First-principles data

We ran r2SCAN+rVV10 on monoclinic C₈H₆Br₂Cl₂CuN₄ in P2₁/c and found that its calculated energy band gap is 1.13 eV.

When tetragonal CoLi₄H₆ in P4/mnc is calculated with r2SCAN, the calculated energy band gap is 0.00 eV.

We ran r2SCAN on orthorhombic PtRh₆Mo₂ in Fmmm and found that its Fermi-level density of states is 0.95 per eV per atom.

When rhombohedral Rh₈ScY₃ in R3m is calculated with r2SCAN, the mean Bader effective charge QB of Y is 1.66 e, the mean Bader effective charge QB of Sc is 1.60 e and the mean Bader effective charge QB of Rh is -0.82 e.